Computed values

CsNp2F8 [C2/m]
functional: r2SCAN
local magnetic moment on Np: 3.07 μB